Crystal & Space group & Theory & Result \\
\hline
Ag$_{3}$SbSe$_{2}$S$_{2}$ & Pmn2$_{1}$ & hybrid DFT (HSE06) & theoretical lowest direct bandgap 1.02 eV \\
CaInSe$_{2}$ & Fd$\bar{3}$m & r2SCAN+rVV10 & formation energy from the elements -1.3 eV/atom \\